1. 2H-molybdenum disulphide, iodine incorporated on the sulfur sublattice: r²SCAN+rVV10 with HSE06 band edges (remark: this method missed its lab check on levels) zero-phonon line (ZPL) for hole capture at q = 0 1.06 eV, structural relaxation energy after a defect of charge 0 captures a hole 0.05 eV, FWHM at 300 K of the luminescence from hole capture by a centre of charge 0 0.12 eV